Calculated properties

Calculations on a Si atom (bonded to 3 O at 1.69 to 1.78 Å and 1 Zr at 3.26 Å; 1.3 Å from the defect's centre; 0.7 Å into the amorphous SiO2 from the SiO2/Hf0.5Zr0.5O2 interface nearest the channel's lower face) at an O vacancy (charge 0; 0.1 Å into the amorphous Hf0.5Zr0.5O2 from the SiO2/Hf0.5Zr0.5O2 interface nearest the channel's lower face) in a stack of Hf0.5Zr0.5O2/SiO2 on a (001)-oriented silicon substrate with HSE06 ΔSCF (remark: atoms' shifts narrowly missed their lab check; one small model of the interface; the frozen core made Si's shifts 12% too large in test molecules; includes this model's interface dipole) yield a Si 2p core-level shift relative to the mean binding energy inside defect-free Si of 2.70 eV. Calculations on an O vacancy whose neighbors include 2 N in place of 2 O, near the interface of a-HfO2 on a-SiO2 (0.3 Å into the amorphous HfO2 from interface 1) with TASK (remark: one site in one model; involves a charge at which two N have bonded as N2 or its anion; the defect moves or rebonds away from this site; an unsure charge correction; the same calculation in HSE06 missed its lab check) yield a (+6/+5) charge transition level above the VBM of amorphous HfO2 of 0.62 eV and a (+5/+4) charge transition level above the VBM of amorphous HfO2 of 1.19 eV. With HSE06 on r2SCAN geometries, we obtain for an O atom (bonded to 3 In and 1 Ga; 2.80 Å from the defect) at an O vacancy holding one H (charge +1; as H on metal; the missing O was bonded to 2 In and 2 Ga; nearest metals Ga at 1.8 Å, Ga at 2.1 Å, In at 2.5 Å, In at 2.6 Å and In at 3.6 Å) in amorphous In-Ga-Zn oxide (In:Ga:Zn = 3:2:1) (remark: such values missed their lab check; a learned potential made the glass; the sign means little, as η is near 1) a ¹⁷O C_Q of -1.72 MHz. Calculations on an O atom (bonded to 1 In, 2 Ga and 1 Zn; 3.06 Å from the defect) at interstitial H (charge -1; as H on metal; nearest metals Zn at 1.7 Å, Zn at 1.7 Å, Ga at 2.6 Å, Ga at 3.1 Å and In at 3.3 Å) in amorphous multicomponent oxide with In, Ga and Zn cations in a mole ratio of 1:4:1 with HSE06 on r2SCAN geometries (remark: such values missed their lab check; a learned potential made the glass; usually not the lowest form at this charge) yield a ¹⁷O C_Q of 2.62 MHz. With r2SCAN+rVV10, we obtain for the band of the bend of OH bonded to Si and Y (one mode per cell) at the reacting site before the step Y-O-H* + HfCl4 → Y-O-HfCl3* + HCl (earlier: YCp3 binds at O-H and loses Cp as CpH, then H2O replaces the grafted group's Cp with OH, releasing CpH (twice)) on alpha-cristobalite SiO2 (101) surface carrying 4.9 × 10¹⁴ single silanols/cm² (1.6 nm² cell) (remark: such values missed their lab check in r2SCAN+rVV10; one OH had gained or lost an atom beforehand, which the equation doesn't show; noisy force constants) a ν̃_harm of 919 cm^-1. Calculations on a Nb dopant on a Dy site in cubic Dy2O3 (on the 8a site with 6 O neighbours at a mean 2.28 Å) with r2SCAN with HSE06 band edges yield a zero-phonon line energy E_ZPL for capture of a hole by the defect with charge +1 of 3.65 eV, a Franck-Condon shift dFC for capture of a hole by a center of charge +1 of 1.04 eV, an avg. phonon energy (h⁺ capture at q = +1) of 66 meV, a lower bound to the Huang-Rhys S factor for hole capture at a centre in charge state +1 of 15.8, a classical activation barrier to radiationless hole capture at a centre of charge +1 of 1.64 eV and a photoluminescence linewidth at 300 K for recombination of a valence-band hole with the defect in charge state +1 of 0.67 eV. With binary-encounter-Bethe (BEB) theory on G0W0 levels//ωB97X-D3(BJ), we obtain for gaseous Si(iBu)Cl3 (name: trichloro(isobutyl)silane) (remark: not checked against measurements) a total electron ionization cross section at 12 eV of 0.123 Å², a total electron ionization cross section at 15 eV of 2.62 Å², a total electron ionization cross section at 20 eV of 8.46 Å², a total electron ionization cross section at 30 eV of 16.7 Å², a total electron ionization cross section at 50 eV of 23.1 Å² and a total electron ionization cross section at 70 eV of 24.3 Å². With DFT (PBEsol), we obtain for In at a Σ = 13 (431)[-111] symmetric tilt GB in face-centred cubic Cu (one solute atom per 0.98 nm²) (remark: the same calculation in r2SCAN missed its lab check) an energy change on moving the solute from a substitutional site in bulk Cu to the most stable segregation site of -0.94 eV. With r2SCAN with semicore states, we obtain for a Zn atom (bonded to 4 O at 1.94 to 2.08 Å) (the lower in coupling of 2 such) in amorphous multicomponent oxide with In, Ga and Zn cations in a mole ratio of 1:2:1 (defect-free, quenched sample 7) (remark: such values missed their lab check; a learned potential made the glass) a ⁶⁷Zn quadrupole coupling constant (C_Q) of 15.0 MHz. With hybrid DFT (HSE06), we obtain for a N-on-O antisite defect adjacent to an O-on-N antisite defect in Si2N2O [Cmc2_1] (charge -1, spin 1/2, about C1 symmetry, nucleus: O with 2 Si at 1.62 to 1.67 Å, part of the defect, 2.87 Å from the atom with the most spin) (remark: this charge is never the stable one) a ¹⁷O hyperfine coupling (Axx + Ayy + Azz)/3 of 0.25 MHz, a ¹⁷O dipolar hyperfine coupling T (A∥ = a_iso + 2T) of -0.16 MHz, an e²qQ/h for ¹⁷O of -5.02 MHz, an electric field gradient asymmetry parameter of 0.47 and a N↑ − N↓ in the atom's Voronoi cell of 0.000 electrons. Calculations on a parallel bilayer of GaS in AbbA AbbA stacking (at +4% biaxial strain, sites lettered from the bottom, anions in capitals) with rev-vdW-DF2 (remark: not checked against measurements) yield a sliding energy measured from the AbbA BccB registry of 75.33 meV per unit cell and a spacing of the atomic planes bounding the van der Waals gap of 3.769 Å. With ωB97M-V/SMD//B3LYP-D4, we obtain for the aqueous cleavage of the Ge-N bond of Ge(OH)3-NHGeH3 (a cluster model of germanium oxynitride) by H2O2 (keeping its O-O bond) (3 further explicit waters, etchant at 1 mol/L, associative path) (remark: this method missed its lab check) a ΔE_elec of the reactant complex vs. separated reactants of -50.2 kJ mol⁻¹, a TS1 electronic energy relative to infinitely separated reactants (Ge-O bond forming, 2 H transfers) of -6.3 kJ mol⁻¹, a ΔEel (separated reactants → INT1 adduct) of -80.8 kJ mol⁻¹, an electronic energy of the second transition state relative to the separated reactants (Ge-O forms and 3 H transfers) of -18.4 kJ/mol, an electronic energy ΔE of intermediate 2 (adduct) referenced to the free reactants of -56.5 kJ mol⁻¹ and a third-step (Ge–O bond scission) transition-state electronic energy relative to the reactants at infinite separation of -41.8 kJ mol⁻¹.